Computed values

PET-MAD-S 1.6 (machine-learned potential) predicts that CSi3 (P3m1) (remark: without LO-TO splitting) has a highest phonon wavenumber at q = 0 (without LO–TO splitting) of 758 cm-1.

DFT (PBE) predicts that FeSi-type cobalt monogermanide (external pressure of 10 GPa) (remark: without LO-TO splitting) has a highest phonon wavenumber at q = 0 (without LO–TO splitting) of 310 cm-1.

SevenNet-l3i5 (machine-learned potential) predicts that Zn4HfSnO8 (P2/m) (remark: without LO-TO splitting) has a highest phonon wavenumber at q = 0 (without LO–TO splitting) of 665 cm-1.

DFT (PBE) predicts that wurtzite aluminium phosphide (P6_3mc) (remark: without LO-TO splitting) has a highest phonon wavenumber at q = 0 (without LO–TO splitting) of 425 cm-1.

DFT (PBEsol) predicts that Al2PAs (P3m1) (remark: without LO-TO splitting) has a highest phonon wavenumber at q = 0 (without LO–TO splitting) of 412 cm-1.

r2SCAN meta-GGA predicts that MoSiC2 (P3m1) (remark: without LO-TO splitting) has a highest phonon wavenumber at q = 0 (without LO–TO splitting) of 777 cm-1.

DFT (PBEsol) gives Al4P2BiSb (Pmm2) (remark: without LO-TO splitting) a highest phonon wavenumber at q = 0 (without LO–TO splitting) of 378 cm-1.

r2SCAN meta-GGA gives GeSiO4 (Cmmm) (on the lattice of SnSiO4) (remark: without LO-TO splitting) a highest phonon wavenumber at q = 0 (without LO–TO splitting) of 739 cm-1.